Calculated properties

formula  symmetry  system  method  result  experiment
Al2ZnTe4  Pc  -  r2SCAN+rVV10  density 4.89 g/cc; decomposition energy ΔE_d (compound minus competing phases) 7 meV atom⁻¹; cohesive energy 3.29 eV per atom  Al2ZnTe4 (phase not stated): density = 4.95 g/cm³ (structure assignment uncertain)
TiRbCl3  P-6m2  -  DFT-PBE  density 2.95 g/cc; decomposition energy ΔE_d (compound minus competing phases) 24 meV atom⁻¹; cohesive energy 3.78 eV per atom  -
BaZrO3  Imma  -  DFT-r2SCAN  density 6.18 g/cc; decomposition energy ΔE_d (compound minus competing phases) -52 meV atom⁻¹; cohesive energy 6.85 eV per atom  BaZrO3 (cubic, Pm-3m): density = 6.26 g/cm³ (theoretical density)
IrOsRe2B2  P3m1  no spin  DFT-r2SCAN  density 18.41 g/cc; cohesive energy 7.37 eV per atom; Fermi-level density of states 0.48 per eV per atom  -